Computed values

Q: What does HSE06 give for the Cl2 I1 Rb1 Sn1 (110) surface (P-1, triclinic) (13.8 Å thick)?
A: The IP is 6.54 eV.

Q: What does LDA give for the Bi2 Ca1 O4 (010) surface (Fdd2, orthorhombic) (11.9 Å thick)?
A: The IP is 4.41 eV.

Task: estimate the HISS result for the Va_C× defect in a sheet of Bi1 C1 O3 (periodic cell with 40 atoms) (remark: doubtful).
Answer: IP 5.25 eV

Task: estimate the LDA result for the Cd1 Pb2 Sn1 Te4 (110) surface (P4mm, tetragonal) (9.5 Å thick).
Answer: IP 4.60 eV

Q: What does r²SCAN give for the (100) surface of Mg5STe4 (I-4m2) (4.5 Å film) (remark: doubtful: the cells may differ in a second way, such as a distortion that only some of them made, so their differences needn't come from the stated change)?
A: The IP is 5.80 eV.

Task: estimate the PBEsol result for the (11-20) surface of Cs2AgAuTe2 (P-6m2) (7.1 Å film).
Answer: IP 4.18 eV

Q: What does EV93 give for the Mg1 O6 Zn5 (100) surface (C2/m, monoclinic) (6.4 Å thick)?
A: The IP is 4.30 eV.

Q: What does PBEsol give for the Cu2 Se2 Sr1 (10-11) surface (P-3m1, trigonal) (9.5 Å thick)?
A: The IP is 3.67 eV.

Task: estimate the TASK result for the Ba2 Se8 Ti3 (110) surface (C2/m, monoclinic) (13.2 Å thick).
Answer: IP 4.58 eV

Task: estimate the r²SCAN result for the cesium silver iron chloride (110) surface (Fm-3m, cubic) (10.7 Å thick) (remark: not the ground state).
Answer: IP 6.19 eV

Q: What does optPBE-vdW give for the F3 Li2 Rb1 (100) surface (I4/mmm, tetragonal) (3.9 Å thick)?
A: The IP is 7.04 eV.

Task: estimate the r2SCAN+D3(BJ) result for a freestanding sheet of ordered WS1.5Se0.5 (P2_1/m, monoclinic) (1L) (remark: doubtful).
Answer: IP 5.92 eV

Task: estimate the PBEsol result for a sheet of SrS2O6 (R3) (4 layers) (remark: doubtful).
Answer: IP 8.11 eV

Task: estimate the optB86b-vdW result for a freestanding sheet of As1 P1 (P2_1/m, monoclinic) (3-layer).
Answer: IP 5.15 eV

Task: estimate the rVV10 result for a freestanding sheet of Rh1 Sb1 Se4 (C2/m, monoclinic) (4-layer).
Answer: IP 5.45 eV

Q: What does PBEsol+D3(BJ) give for the aluminum phosphide (001) surface (P4_2/mnm, tetragonal) (7.8 Å thick)?
A: The IP is 5.96 eV.

Q: What does HISS give for the Ca2 Mg1 S3 (10-10) surface (P-3m1, trigonal) (10.1 Å thick)?
A: The IP is 6.08 eV.

Task: estimate the mTASK result for the Be2 P2 Sr1 (101) surface (I4/mmm, tetragonal) (10.5 Å thick).
Answer: IP 4.86 eV

Task: estimate the r²SCAN result for the Ag3 Bi1 Cd2 O6 (010) surface (C2/m, monoclinic) (5.1 Å thick).
Answer: IP 5.15 eV

Q: What does HSEsol give for the Va_Cd× defect in a sheet of Br6 Cd1 Mn2 (periodic cell with 36 atoms)?
A: The IP is 7.05 eV.

Q: What does HSE06 give for the Cu2 Hf1 S2 Se1 (001) surface (C2/m, monoclinic) (13.3 Å thick)?
A: The IP is 5.05 eV.

Q: What does HSE06 give for the (11-20) surface of LiBaBi (P63/mmc) (7.5 Å film)?
A: The IP is 3.53 eV.

Q: What does PBEsol give for the (11-20) surface of NaCuBrI (P3m1) (6.5 Å film)?
A: The IP is 5.37 eV.

Task: estimate the HSEsol result for the Br6 Mg1 Rb1 Sb1 (11-20) surface (P312, trigonal) (14.1 Å thick).
Answer: IP 7.29 eV

Task: estimate the r²SCAN result for the Cd1 Hg2 S3 (100) surface (Imm2, orthorhombic) (10.4 Å thick).
Answer: IP 5.90 eV

Task: estimate the rev-vdW-DF2 result for a freestanding sheet of ordered W0.5Mo0.5S1.5Se0.5 (Pm, monoclinic) (2-layer) (remark: doubtful).
Answer: IP 5.83 eV

Q: What does BEEF-vdW give for the Cd1 Pb1 Sn1 Te3 (010) surface (Imm2, orthorhombic) (6.3 Å thick)?
A: The IP is 4.50 eV.

Task: estimate the HSE12 result for the (100) surface of Hg4ZnS5 (I-4m2) (8.1 Å film).
Answer: IP 6.29 eV

Task: estimate the WC result for a (001) film of Sr5Sn2 (about 8 Å thick, with Pb for the outermost Sn).
Answer: IP 2.97 eV

Q: What does rVV10 give for a sheet of Nb2Sn3S10 (C2/m) (2 layers)?
A: The IP is 6.15 eV.

Q: What does WC give for the Cd2 Mg1 S3 (100) surface (Cmc2_1, orthorhombic) (12.2 Å thick)?
A: The IP is 6.16 eV.

Q: What does PBEsol give for the Cl6 K2 Pu1 (110) surface (C2/m, monoclinic) (17.6 Å thick)?
A: The IP is 5.70 eV.